Within DFT-PBEsol, hexagonal diamond Si in P63/mmc (+1.6% uniaxial strain along [0001]) is found to have a minimum optical phonon frequency ω_min at the Γ point (imaginary modes negative) of 101.1 cm⁻¹.
Within PET-MAD-S 1.6 (machine-learned potential), monoclinic ordered PbS0.5Se0.5 in P2/m (+2% biaxial strain in the (010) plane) is found to have an average volume per atom of 28.8 Å3/atom.
trigonal SnPt3SSe7 in P3m1 (+0.8% biaxial strain in the (0001) plane) was studied in PBE+D3(BJ), where its calculated bandgap energy equals 0.00 eV.
monoclinic FeNiB2 in P21/c was studied in MACE-MPA-0 (machine-learned potential), where its heat of formation equals -0.29 eV/atom.